First-principles data

According to optB86b-vdW on r2SCAN geometries, tungsten diffusion via vacancies in Al2Pt (Fm-3m) (substitutional on the Al site, paired with V_Al) (remark: the same calculation in r2SCAN missed its lab check) has an activation energy for diffusion with a frozen-in vacancy concentration of 1.53 eV.
At the r2SCAN level, Au migration by the vacancy mechanism in Ti2AlC (P63/mmc) (on Al's site, paired with a vacancy of Al) (remark: this method missed its lab check) shows an activation energy for diffusion with a frozen-in vacancy concentration of 0.72 eV.
At the optB86b-vdW on r2SCAN geometries level, ruthenium diffusion via vacancies in Al2Au (Fm-3m) (substitutional on the Al site, paired with V_Al) (remark: the same calculation in r2SCAN missed its lab check; an upper bound) shows an activation energy for diffusion with a frozen-in vacancy concentration of 0.67 eV.
At the optB86b-vdW on r2SCAN geometries level, nickel diffusion via vacancies in ZrC (Fm-3m) (substitutional on the C site, paired with V_C) (remark: the same calculation in r2SCAN missed its lab check) shows an activation energy for diffusion with a frozen-in vacancy concentration of 2.57 eV.
According to RPBE on r2SCAN geometries, antimony diffusion via vacancies in Al3Ni2 (P-3m1) (substitutional on the Al site, paired with V_Al) (remark: the same calculation in r2SCAN missed its lab check; an upper bound) has an activation energy for diffusion with a frozen-in vacancy concentration of 0.57 eV.
At the PBEsol on r2SCAN geometries level, magnesium diffusion via vacancies in Ti5Si3 (P63/mcm) (substitutional on the Ti site, paired with V_Ti) (remark: the same calculation in r2SCAN missed its lab check; a structure wasn't relaxed in its final electronic state) shows an activation energy for diffusion with a frozen-in vacancy concentration of 2.65 eV.
At the optB86b-vdW on r2SCAN geometries level, rhodium diffusion via vacancies in TiN (Fm-3m) (substitutional on the N site, paired with V_N) (remark: the same calculation in r2SCAN missed its lab check) shows an activation energy for diffusion with a frozen-in vacancy concentration of 3.32 eV.
At the r2SCAN level, Sn migration by the vacancy mechanism in OsAl (Pm-3m) (on Al's site, paired with a vacancy of Al) (remark: this method missed its lab check; an upper bound) shows an activation energy for diffusion with a frozen-in vacancy concentration of 3.79 eV.